{"formula": "beta-ZrF4 (100)", "case": "ligand transfer F* + In(CH3)3 → CH3* + InF(CH3)2, which hands CH3 to a top Zr atom (originally bonded to 6 F), surface unit cell of 1.54 nm²", "xc": "RPBE//r2SCAN+rVV10", "remark": "not checked against measurements", "most strongly bound state energy found, relative to the isolated reactants [eV]": -0.04, "ΔE (most strongly bound state found → separated products) [eV]": 1.21}